Simulation summary

ThZnPN (R-3m, #166); r2SCAN shifted to the HSE06 gap; refractive index n (λ → ∞): 3.07; ε_∞: 9.41; index of refraction n for 589 nm light: 3.47; Δn(λ → ∞): 0.061; birefringence at 589 nm: 0.199; energy at which direct absorption first reaches 1 per micrometre: 2.11 eV
Cs3PmAc2Te6 (C2/m); r2SCAN+rVV10 shifted to the HSE06 gap; refractive index n (λ → ∞): 2.36; ε_∞: 5.57; index of refraction n for 589 nm light: 2.59; Δn(λ → ∞): 0.097; birefringence at 589 nm: 0.167; energy at which direct absorption first reaches 1 per micrometre: 2.76 eV
FrAgGeF6 (P312, #149); r2SCAN shifted to the HSE06 gap; refractive index n (λ → ∞): 1.43; ε_∞: 2.06; index of refraction n for 589 nm light: 1.44; Δn(λ → ∞): 0.004; birefringence at 589 nm: 0.005; Abbe no.: 80
CsLiTlBr3 (P2_1/m, #11); r2SCAN+rVV10 shifted to the HSE06 gap; refractive index n (λ → ∞): 1.77; ε_∞: 3.13; index of refraction n for 589 nm light: 1.82; Δn(λ → ∞): 0.036; birefringence at 589 nm: 0.042; Abbe no.: 24